Y/Ta co-doped tetragonal Hf0.5Zr0.5O2 (P42/nmc) with 6.25% Y and 6.25% Ta on the cation sites, 0% biaxial strain relative to the polar phase's (001) plane, lowest-energy orientation for this phase, one Hf14Zr14Y2Ta2O64 SQS cell | LDA (remark: not checked against measurements) | orientationally averaged ε∞: 5.36